DFT results

Formula & Space group & Method & Total magnetic moment per atom [Bohr magnetons per atom] \\
\hline
Lu2Y2Pu & R-3m & PBE & 0.0 \\
BaSrCuNbO$_{6}$ & F$\bar{4}$3m & r2SCAN & 0.0 \\